## Au$_{3}$Ca (Pm-3m, no. 221)
DFT (PBE) results
crystallographic density D$_{x}$: 12.89 g/cm^3
formation energy ΔE$_{cp}$ relative to the most competing phases: 92 meV/atom
E$_{coh}$: 3.26 eV atom⁻¹
D(E$_{F}$): 0.42 per eV per atom

## Ti$_{2}$SI$_{2}$ (P-3m1, no. 164), no spin
rev-vdW-DF2 results
crystallographic density D$_{x}$: 5.39 g/cm^3
D(E$_{F}$): 0.44 per eV per atom

## α-hexacelsian (Al$_{2}$BaSi$_{2}$O$_{8}$)
r2SCAN meta-GGA results
crystallographic density D$_{x}$: 3.28 g/cm^3
formation energy ΔE$_{cp}$ relative to the most competing phases: -47 meV/atom
E$_{coh}$: 6.45 eV atom⁻¹
measured: Al2BaSi2O8 (celsian, C2/c): density 3.37 g/cm³ (given as specific gravity)

## Mn7Ge2 (P-3m1)
DFT (PBE) results
crystallographic density D$_{x}$: 8.37 g/cm^3
formation energy ΔE$_{cp}$ relative to the most competing phases: 27 meV/atom
E$_{coh}$: 3.92 eV atom⁻¹
D(E$_{F}$): 0.58 per eV per atom

## VBaNa$_{2}$Se$_{4}$ (P-42$_{1}$c, no. 114)
r2SCAN meta-GGA results
crystallographic density D$_{x}$: 4.29 g/cm^3
formation energy ΔE$_{cp}$ relative to the most competing phases: 20 meV/atom
E$_{coh}$: 3.78 eV atom⁻¹
D(E$_{F}$): 0.13 per eV per atom

## Ti$_{8}$O$_{11}$ (C2/m, no. 12)
r2SCAN+U results
crystallographic density D$_{x}$: 4.49 g/cm^3
formation energy ΔE$_{cp}$ relative to the most competing phases: 48 meV/atom

## RhO$_{2}$H (Pmn2$_{1}$, no. 31)
r2SCAN meta-GGA results
crystallographic density D$_{x}$: 6.85 g/cm^3

## ZnKAs (P4/nmm, no. 129)
DFT (PBE) results
crystallographic density D$_{x}$: 3.96 g/cm^3
E$_{coh}$: 2.09 eV atom⁻¹
D(E$_{F}$): 0.03 per eV per atom

## Rh$_{2}$YB$_{2}$C (I4/mmm, no. 139), no spin
r2SCAN meta-GGA results
crystallographic density D$_{x}$: 7.42 g/cm^3
E$_{coh}$: 6.51 eV atom⁻¹
D(E$_{F}$): 0.334 per eV per atom

## Ni$_{3}$Li$_{4}$F$_{12}$ (R-3, no. 148)
r2SCAN meta-GGA results
crystallographic density D$_{x}$: 3.84 g/cm^3
formation energy ΔE$_{cp}$ relative to the most competing phases: 41 meV/atom
E$_{coh}$: 4.13 eV atom⁻¹

## BiAuCa$_{2}$ (Amm2, no. 38)
r2SCAN+rVV10 results
crystallographic density D$_{x}$: 7.14 g/cm^3
formation energy ΔE$_{cp}$ relative to the most competing phases: 96 meV/atom
E$_{coh}$: 3.56 eV atom⁻¹
D(E$_{F}$): 0.45 per eV per atom

## NiRbCl$_{3}$ (Pm-3m, no. 221)
r2SCAN meta-GGA results
crystallographic density D$_{x}$: 3.66 g/cm^3
formation energy ΔE$_{cp}$ relative to the most competing phases: 53 meV/atom
E$_{coh}$: 3.39 eV atom⁻¹

## Cr$_{3}$F$_{8}$ (Pm, no. 6)
r2SCAN+U results
crystallographic density D$_{x}$: 3.37 g/cm^3
formation energy ΔE$_{cp}$ relative to the most competing phases: 49 meV/atom

## CrScC$_{2}$ (P6$_{3}$/mmc, no. 194), no spin
r2SCAN meta-GGA results
crystallographic density D$_{x}$: 4.91 g/cm^3
E$_{coh}$: 6.05 eV atom⁻¹
D(E$_{F}$): 0.43 per eV per atom

## AuTeI$_{3}$ (C2/m, no. 12)
r2SCAN+rVV10 results
crystallographic density D$_{x}$: 6.13 g/cm^3
formation energy ΔE$_{cp}$ relative to the most competing phases: 120 meV/atom
E$_{coh}$: 2.13 eV atom⁻¹

## FeLaH$_{7}$ (R3m, no. 160)
r2SCAN meta-GGA results
crystallographic density D$_{x}$: 4.83 g/cm^3
formation energy ΔE$_{cp}$ relative to the most competing phases: -8 meV/atom
E$_{coh}$: 3.11 eV atom⁻¹

## MnMgTe$_{2}$ (P-3m1, no. 164)
r2SCAN+rVV10 results
crystallographic density D$_{x}$: 5.49 g/cm^3
formation energy ΔE$_{cp}$ relative to the most competing phases: 37 meV/atom
E$_{coh}$: 3.33 eV atom⁻¹

## GaSiS (R-3m)
optB86b-vdW results
crystallographic density D$_{x}$: 3.33 g/cm^3

## VTiLiO$_{4}$ (C2/m, no. 12)
r2SCAN+U results
crystallographic density D$_{x}$: 3.69 g/cm^3
formation energy ΔE$_{cp}$ relative to the most competing phases: 61 meV/atom

## Sr8LaRh (R-3m)
r2SCAN meta-GGA results
crystallographic density D$_{x}$: 3.02 g/cm^3
E$_{coh}$: 2.50 eV atom⁻¹

## Rb2MgBr4 (I4/mmm)
r2SCAN+rVV10 results
crystallographic density D$_{x}$: 3.66 g/cm^3
formation energy ΔE$_{cp}$ relative to the most competing phases: 8 meV/atom
E$_{coh}$: 3.23 eV atom⁻¹

## CuKF$_{4}$ (P-62m, no. 189)
r2SCAN meta-GGA results
crystallographic density D$_{x}$: 3.46 g/cm^3
E$_{coh}$: 3.57 eV atom⁻¹

## Na3Lu4AgO8 (R-3m)
HSE06 hybrid DFT results
crystallographic density D$_{x}$: 7.78 g/cm^3
formation energy ΔE$_{cp}$ relative to the most competing phases: 35 meV/atom

## BiAgCa$_{2}$ (P2$_{1}$/m, no. 11)
r2SCAN+rVV10 results
crystallographic density D$_{x}$: 5.74 g/cm^3
formation energy ΔE$_{cp}$ relative to the most competing phases: 67 meV/atom
E$_{coh}$: 3.24 eV atom⁻¹